When H2* splitting into 2 H* on Rh(211) precovered with 2.2 hfac per nm² (1.78 nm² cell, hfac: hexafluoroacetylacetonate) is calculated with rev-vdW-DF2 (remark: this method missed its lab check on clean surfaces' barriers; it may split as it lands; the search may have missed a lower arrangement of the layer), the activation energy from the adsorbed reactant is 0.02 eV.

We ran optB88-vdW//rev-vdW-DF2 on CH3CH2OH* → CH3CH2O* + H* on Mo(110) already carrying 5.3 × 10¹⁴ I adatoms/cm² (1.12 nm² cell) (remark: the same calculation in rev-vdW-DF2 missed its lab check on clean surfaces' barriers; the layer rearranges into a higher form than its reference, and a lower one may exist) and found that its activation energy from the adsorbed reactant is 0.53 eV, its reverse activation barrier from the separately adsorbed products is 1.54 eV and its difference in gas-referenced transition-state energy between the covered and clean surfaces (covered − clean) is 0.38 eV.